Calculated properties

[PBE] tetragonal SnF2 (001), 6.1 Å slab: calculated bandgap energy = 2.87 eV
[r2SCAN] alpha-GeTe (space group R3m), (11-20) surface, 12.5 Å film (remark: doubtful: it includes the strain energy of another functional's geometry): surface energy per unit area = 0.22 J/m2
[rVV10] orthorhombic Bi2Se3, nanosheet, 1L: CBM depth below vacuum = 4.68 eV
[PBE] InAlAsSb (11-20) (space group R3m, #160), 6.5 Å slab: average nearest-neighbor distance ⟨d_NN⟩ = 2.601 Å, vertical distance between the film's topmost and bottommost nuclei = 5.260 Å, shortest interatomic distance d_min = 2.486 Å
[r2SCAN] Mo2CuNiAl8 (space group P4/mmm), neutral Mo vacancy (next to 8 Al and 2 Ni), 24-atom cell, from the pure elements (remark: doubtful: it includes the strain energy of another functional's geometry): energy of formation = 3.37 eV
[PBEsol] anti-NiAs-type NbN: density of states N(E) averaged over approximately E_F ± 0.2 eV = 0.202 states/eV per atom, average Fermi velocity = 4.742 10⁵ m/s
[PBEsol] InGa2SbAs2 (space group P3m1, #156): density of states N(E) averaged over approximately E_F ± 0.4 eV = 0.042 states/eV per atom
[TPSS] Al4As3Sb (space group Pmm2), Te substituting for Sb, 1 in 4 (remark: doubtful): net μ_spin per cell = 0.130 μB, maximum local spin moment = 0.001 μB
[rSCAN] NaAu2 (space group Fd-3m, #227) (remark: doubtful: the k-mesh, or the interpolation on it, may be too coarse): density of states N(E) averaged over approximately E_F ± 0.4 eV = 0.253 states/eV per atom
[PBE] TaNbN (space group P31m, #157), neutral vacancy on the Ta sublattice, 27-atom cell, chemical potentials of the pure elements: energy of formation = 2.61 eV
[PBE] NbW2 (space group I4/mmm, #139): lattice parameter a = 3.217 Å, c-axis lattice parameter = 9.688 Å, theoretical density = 15.26 g/cc, average nearest-neighbor distance ⟨d_NN⟩ = 2.771 Å, shortest interatomic distance d_min = 2.753 Å
[r²SCAN+D3(BJ)] Si2GeO6 (space group C2, #5) (remark: doubtful: it includes the strain energy of another functional's geometry): energy relative to the composition-weighted average of SiO2 and GeO2 in their P3221 forms = 9.557 meV per atom
[PBEsol] CaCd3 (space group Pm-3m, #221) (remark: doubtful): average Fermi velocity = 8.038 10⁵ m/s
[PBEsol] HfSnS4 (100) (space group P2_1, #4), 12.4 Å slab: ionization potential (IP) = 6.48 eV
[LDA] rock-salt ZrN (110), 6.4 Å slab: density of states N(E) averaged over approximately E_F ± 0.2 eV = 0.461 states/eV per atom
[PET-OMAD-S (machine-learned potential)] VTaC2 (space group P4/mmm, #123): G_Hill = 168.1 GPa, Hill-averaged Young's modulus = 424.6 GPa, elastic stiffness c11 = 522.2 GPa, elastic stiffness c12 = 244.6 GPa, elastic stiffness c13 = 128.9 GPa, elastic stiffness c33 = 635.7 GPa